Calculated properties

## amorphous form of Ga2O3, Ga atom (bonded to 5 O; to 6 O without the defect; 2.10 Å from the defect) at an O vacancy (charge +2; the missing O was bonded to 4 Ga; nearest metals Ga at 2.1 Å, Ga at 2.2 Å, Ga at 2.3 Å, Ga at 2.5 Å and Ga at 3.4 Å)
HSE06 on r2SCAN geometries results
remark: such values missed their lab check; a learned potential made the glass
⁷¹Ga quadrupolar coupling constant C_Q: 18.5 MHz

## the reaction Si3H8* → SiH3SiHSiH3* + H* on Co/Si-terminated CoSi(100) precovered with 1.9 (EtCp) per nm², 1.56 nm² cell
harmonic transition-state theory on RPBE//rev-vdW-DF2 results
remark: it may split as it lands; the barrier may be too high, as the path starts above the reactants' lowest state
lg(k_fwd/s⁻¹) at 200 °C: 7.6
lg(k_fwd/s⁻¹) at 300 °C: 8.7
lg(k_fwd/s⁻¹) at 400 °C: 9.4

## 4H-silicon carbide, Mg substitutional on Si neighboring interstitial F, 4H polytype, charge -1, C1 but nearly Cs symmetry
RPBE at r2SCAN's lattice results
remark: the structure changed as it relaxed; further local modes may be missing
F-C bond distance at the defect site: 1.445 Å
Mg-F bond distance at the defect site: 1.793 Å

## RuH2(PF3)4 adsorbed on Ru(0001) with an O precoverage of 7.5 nm⁻², 1.59 nm² cell
rev-vdW-DF2 results
remark: an adsorbed state may be short-lived; it may split as it lands
minimum Ru-Ru bond length between adsorbate and surface: 2.87 Å
shortest interfacial F–Ru bond, adsorbate F to surface Ru: 2.23 Å
shortest interfacial P–Ru bond, adsorbate P to surface Ru: 2.29 Å
shortest interfacial H–Ru bond, adsorbate H to surface Ru: 1.79 Å
longest Ru–P bond in the adsorbed species: 2.58 Å
longest F–P bond in the adsorbed species: 1.72 Å